r2SCAN+rVV10 run on β-Ga2O3(010) prehydroxylated to 5.8 terminal and 5.8 bridging OH per nm² and then modified by exchanging 0.7 OH per nm² for Cl, 1.37 nm^2 surface supercell finished: average Bader charge on added Cl atoms coordinated to 1 Ga = -0.65 e, mean Cl-Ga bond length for added Cl bonded to 1 Ga = 2.241 Å
r2SCAN-D4//ωB97X-D3(BJ) run on reaction ZrOI2(g) + e⁻ → ZrOI⁻(g) + I(g) (remark: not checked against measurements; includes a large, rough spin-orbit shift) finished: E_th (thermochemical, 0 K) = 2.05 eV
r2SCAN+rVV10 run on w-Ga0.75Sc0.25N:Al with Al at 33.3% of cation sites, cell relaxed to zero stress, single Ga20Al16Sc12N48 SQS, all units switched together via the layered hexagonal phase finished: P_s along c (ΔP/2) = 119.8 μC cm⁻², mean anion shift relative to the cation sublattice = 1.161 Å, effective charge of an anion over its travel = -3.00 e
rev-vdW-DF2 run on the reaction CHCHCHCHCH* → CHCHCHCHC* + H* on Ru(10-11) (remark: not checked against measurements) finished: ΔE of reaction with adsorbates at infinite separation = -0.70 eV
HSE06 on r2SCAN geometries run on low-density amorphous structure of InGaZnO4 at 5.53 grams per cubic centimetre, Ga atom (bonded to 4 O; 3.79 Å from the defect) at an O vacancy (charge 0; the missing O was bonded to 1 Ga and 3 Zn; nearest metals Zn at 1.7 Å, Ga at 1.8 Å, Zn at 2.2 Å, Zn at 3.3 Å and Zn at 3.5 Å) (remark: such values missed their lab check; a learned potential made the glass) finished: ⁷¹Ga QCC (C_Q) = 12.5 MHz
PBEsol run on w-GaN:Nd with Nd at 16.7% of cation sites, stress-free, Ga40Nd8N48 SQS supercell, one configuration, monodomain (remark: the same calculation in r2SCAN+rVV10 missed its lab check) finished: piezo coefficient d33 = 6.4 pm/V, piezo coefficient d31 = -3.2 pm/V, piezo coefficient d15 = -5.8 pm/V, d33,f of a substrate-clamped film along the c axis = 3.94 pm/V
transition-state theory on ωB97M-V//r2SCAN+rVV10 run on amorphous SiO2 with 4.1 OH per nm², reaction O-H* + Hf(MeCp)2Me(OMe) → O-Hf(MeCp)2(OMe)* + CH4 (Hf(MeCp)2Me(OMe) = methoxo(methyl)bis(methylcyclopentadienyl)hafnium) at a full inhibitor layer of acetic acid (bound by AcOH + OH* → C2H3O2* + H2O; 3.4 per nm²), 1.45 nm² cell, gas at 10 Pa (remark: not checked against measurements; a spectator ligand has slipped on or left its metal; one patch of a glass that a learned potential made; the slab has a lower form; with estimated vibrations) finished: log10 of net reaction events per site per second at 150 °C, disregarding competing reactions = -13.7, log10 of net reaction events per site per second at 250 °C, disregarding competing reactions = -11.7, log10 of net reaction events per site per second at 350 °C, disregarding competing reactions = -10.4
r2SCAN+rVV10 run on clean α-Al2O3(0001), C atom (bonded to 2 F and C, and to Al of the surface) of intact adsorbed hexafluorobutadiene, adsorbate coverage of 0.73 per nm² finished: C–F bond length = 1.38 Å, length of the C–C bond = 1.50 Å, adsorbate–substrate bond distance d(C–Al) = 2.06 Å, height above the topmost non-hydrogen atom of the adsorbate-free surface = 2.4 Å
r2SCAN+rVV10 run on unsupported 6-cation-layer slab model of the rutile (P42/mnm) TiO2 (100) surface, (2×2) surface cell of 54 Å², 3 H2O adsorbed per side (remark: not checked against measurements) finished: average surface M–O_2c bond length = 1.87 Å, Bader partial charge averaged over surface oxygen atoms bridging 2 cations = -1.13 e, average surface M–O_3c bond length = 1.98 Å, Bader partial charge averaged over surface oxygen atoms bridging 3 cations = -1.20 e, average bond length of surface H2O bonded to 1 metal atom = 2.20 Å, average Bader charge of surface H2O bonded to 1 cation = 0.03 e
r2SCAN+rVV10//PBE0-D3(BJ) run on gas-phase reaction Al(C2H5)2Cp → Al(C2H5)2 + Cp (remark: not checked against measurements) finished: enthalpy of reaction at 298 K = 325.4 kJ mol⁻¹
r2SCAN+rVV10 run on clean Si(100)-p(2×2) surface with asymmetric dimers, Al atom (in CH3Al; bonded to C, and to 3 Si of the surface) of reacted AlHMe2 (split into CH4Al (on Si) and CH3 (on Si)), adsorbate coverage of 0.85 per nm² (remark: other products may be lower) finished: Al–C bond length = 1.94 Å, closest Al–Si contact distance to the surface = 2.59 Å, max. Al-Si bond length (adsorbate-substrate) = 2.69 Å, height above the topmost non-hydrogen atom of the adsorbate-free surface = 1.4 Å
HSE06 ΔSCF run on Al2O3 film on the Al0.25Ga0.75N(0001) substrate, Al atom (bonded to 3 N at 1.89 to 1.98 Å and 1 Ga at 2.68 Å; 1.8 Å from the defect's centre; 6.2 Å into the Al0.25Ga0.75N from the interface at the Ga face (0001) of Al0.25Ga0.75N) at an N vacancy (charge -1; 6.1 Å into the Al0.25Ga0.75N from the interface at the N face (000-1) of Al0.25Ga0.75N) in a stack (remark: atoms' shifts narrowly missed their lab check; one small model of the interface; the glass has partly ordered; the frozen core made Al's shifts 12% off in test molecules) finished: Al 2p BE shift vs. the same atom without the defect = -0.62 eV
HSE06 on r2SCAN geometries run on N-substituted GaAs (F-43m, 3.12% N occupancy on the As site, 6.9×10²⁰ cm⁻³), periodic dopants in charge state q = 0, undoped lattice parameters from r2SCAN, w/o SOC (remark: this method missed its lab check) finished: theoretical Δ(E_C − E_V) on doping for the host-like band edges = -0.535 eV
DD-r2SCAN run on C (Fd-3m), vacancy of C, in its lowest form at each charge finished: relaxation volume in charge state +1 with the Fermi level at the valence band maximum = 0.8 Å^3, relaxation volume in charge state +1 with the Fermi level at the conduction band minimum = 1.6 Å^3, minimum dE_f/dε over defect orientations for biaxial tensile strain in the (001) plane, q = +1, E_F at the VBM = -75 meV/%, largest (most positive) strain derivative of the formation energy among defect orientations, (001) biaxial tension, charge state +1, Fermi level at the valence band maximum = -23 meV/%, dE_f/dε for uniaxial stress ∥ [110] (ε > 0 in tension, q = +1, E_F = E_VBM, min. over orientations) = -76 meV/%, maximum strain derivative of the defect formation energy over orientations, uniaxial tension along [110], charge state +1, Fermi level at the VBM = 2 meV/%
r²SCAN run on Mg/V co-substituted wurtzite AlN with cation-site fractions of 16.7% Mg and 8.33% V, cell and ions relaxed to zero stress, single Al36Mg8V4N48 SQS cell finished: stiffened longitudinal acoustic velocity along c = 9.96 km/s
PBEsol at r2SCAN's lattice run on monoclinic HfO2, Si-Y pair (SiHf–YHf), charge -1, C1 symmetry, local vibrational mode: the highest of 3, mainly a stretch of O-Si (remark: its lab check passed, but had no case like this; the structure may be metastable in r2SCAN) finished: harmonic vibrational frequency = 895 1/cm